Calculated properties

Crystal, Space group, System, Functional, Remark, Result
orthorhombic barium orthosilicate, "Pnma, no. 62", at 300 K, DFT-r2SCAN, -, a-axis lattice thermal conductivity 1.3 W/(m K); lattice thermal conductivity κl in the b direction 1.1 W/(m K); lattice part of the thermal conductivity along c 0.97 W/(m K)
CrO3 (chromium trioxide), "Ama2, no. 40", electron carriers, r2SCAN with spin–orbit coupling, "The electrons are so heavy that they may hop rather than move in bands, which the calculation assumes", thermopower S with 1e+18 carriers/cm³ at 600 K -853 μV/K; thermopower S with 1e+19 carriers/cm³ at 600 K -655 μV/K; thermopower S with 1e+20 carriers/cm³ at 600 K -456 μV/K; thermopower S with 1e+21 carriers/cm³ at 600 K -257 μV/K